a C vacancy near the interface of SiO2 on the polar faces of 4H-SiC (model 3), 3.2 Å into the 4H-SiC from interface 2, the C face, (000-1), of 4H-SiC against SiO2, at a site bonded to 4 Si; hybrid DFT (HSE06) (remark: one site in one model; a metastable level; the carrier is trapped on other atoms nearby; involves a charge that breaks a bond of the interface's own; this method missed its lab check); vertical charge transition level (charge -1 to -2) above the valence-band maximum of 4H-SiC: 3.00 eV; relaxation energy after the vertical transition from charge -1 to -2: 0.50 eV; vertical charge transition level (charge -2 to -1) above the valence-band maximum of 4H-SiC: 2.03 eV; relaxation energy after the vertical transition from charge -2 to -1: 0.47 eV; ΔQ (-1/-2): 1.2 amu^½ Å
substitutional Si on the C site near the Al<sub>2</sub>O<sub>3</sub>/4H-SiC(0001) interface, in 4H-SiC at 0.5 Å from interface 2, the C-face (000-1) side contacting Al<sub>2</sub>O<sub>3</sub>, (1O, 3Si)-coordinated site; hybrid DFT (HSE06) (remark: one site in one model; not converged with the cell's size; this method missed its lab check); vertical charge transition level (charge +1 to 0) above the valence-band maximum of 4H-SiC: 1.04 eV; relaxation energy after the vertical transition from charge +1 to 0: 0.50 eV; vertical charge transition level (charge 0 to +1) above the valence-band maximum of 4H-SiC: 0.14 eV; relaxation energy after the vertical transition from charge 0 to +1: 0.39 eV; ΔQ (+1/0): 1.2 amu^½ Å